Simulation summary

Task: estimate the HSE06+D3(BJ) result for C2As2F12N2Te4 [P21/c] (at 1 GPa).
Answer: calculated band gap 2.05 eV

Measurements on ZnSe (F-43m) find a band gap of 2.7 eV (p-type).
Q: What does PBEsol give for ZnSe (zinc selenide) [P42/mnm]?
A: The calculated band gap is 1.37 eV.

Q: What does HSE06 give for MnGe4Se5 [Immm]?
A: The calculated band gap is 0.45 eV.

Measurements on Zr2Si (tetragonal, I4/mcm) find a band gap of 0 eV (metallic, no gap).
Q: What does r2SCAN give for Zr2Si (dizirconium silicide) [P63/mmc]?
A: The calculated band gap is 0.00 eV.

Task: estimate the HSE06 result for Zr4PtGa [I422].
Answer: calculated band gap 0.00 eV

Q: What does M08-SO give for C18H15NO2 [P21]?
A: The calculated band gap is 7.26 eV.

Q: What does HSE06 give for VAu5As [P4/mmm] (on the lattice of VPd5As)?
A: The calculated band gap is 0.00 eV.

Task: estimate the RS-DDH result for CsPCl6 [F-43m].
Answer: calculated band gap 5.51 eV